{"compound": "WNbS2TeSe", "space_group": "Pm", "method": "HISS+SOC", "calculated VBM–CBM gap [eV]": 0.0}
{"compound": "Ti5HfN6", "space_group": "P-3m1, trigonal", "method": "DFT-PBEsol", "D(E) averaged from about 0.4 eV below to about 0.4 eV above EF [states/eV per atom]": 0.382}
{"compound": "LaNbO4", "space_group": "I41/a", "method": "PET-OMat-S (machine-learned potential)", "mean phonon thermal conductivity κph at a temperature of 300 K [W/m·K]": 3.199, "basal-plane (⊥ c) lattice thermal conductivity at T = 300 K [W/m·K]": 3.471, "c-axis component of the lattice thermal conductivity tensor at 300 K [W/m·K]": 2.654, "isotopically pure lattice thermal conductivity κ_pure at 300 K, averaged over x, y and z [W/m·K]": 3.200}
{"compound": "Sc6Co3In2Ga", "space_group": "Cmmm, orthorhombic", "method": "DFT (LDA)", "D(E) averaged from about 0.4 eV below to about 0.4 eV above EF [states/eV per atom]": 0.608, "spin polarization around the Fermi energy [%]": 0.49, "highest spin moment of any atom [μ_B]": 0.748}